Formula & Symmetry & Functional & Remark & Formation energy [eV/atom] \\
\hline
cubic K2NbBiO6 & Fm-3m & SevenNet-l3i5 (machine-learned potential) & - & -1.75 \\
tetragonal ReMoO6 & P42_12 & PBE & doubtful: it includes the strain energy of another functional's geometry & -1.82 \\
tetragonal HfSi5N8 & I-4 & PBEsol & doubtful: it includes the strain energy of another functional's geometry & -1.14 \\
LuScGaAlO6 & Cm & MACE-MPA-0 (machine-learned potential) & - & -3.08 \\
ZrHf2SiO8 & P2 & MS2 & - & -3.38 \\
Al2TeSe & R3m & LDA & - & -0.51 \\
hexagonal BaBe3O4 & P-62c & PBEsol & - & -2.79 \\
Ge2BiSbTe5 & R3m & rVV10 & - & -0.13 \\